First-principles data

orthorhombic BaSr₂Te₃ (Immm, no. 71)
functional: r²SCAN and r²SCAN+rVV10
ω_LO,max: 160 1/cm

K3TaF8 (P63mc)
functional: r2SCAN
ω_LO,max: 634 1/cm

hexagonal Mo₃Te₄Se₂ (P-6m2, no. 187)
functional: r²SCAN and r²SCAN+rVV10
ω_LO,max: 337 1/cm

tetragonal AgZn₂InTe₄ (I-42m, no. 121)
functional: r²SCAN and r²SCAN+rVV10
ω_LO,max: 193 1/cm

rhombohedral ZrP₂Se₆ (R3, no. 146)
functional: r²SCAN and r²SCAN+rVV10
ω_LO,max: 498 1/cm

Ba2NiPtO6 (P-3m1)
functional: r²SCAN+U
ω_LO,max: 628 1/cm

GaCrF6 (R-3)
functional: r²SCAN+U and HSE06
ω_LO,max: 696 1/cm

Sr2FeAuO6 (C2/m)
functional: r²SCAN+U and HSE06
ω_LO,max: 694 1/cm